Compound, Symmetry, Case, Functional, Remark, Result
tetragonal Bi1 Pb1, No. 123, -1% biaxial strain in the (110) plane, PBEsol, doubtful, energy relative to the unstrained structure 0.733 meV per atom
orthorhombic Cr1 Fe1 Ni2, No. 47, -1.6% biaxial strain in the (001) plane, SevenNet-l3i5 (machine-learned potential), -, energy relative to the unstrained structure 6.116 meV per atom; average of the two in-plane principal stresses (tension taken as positive) -5.498 GPa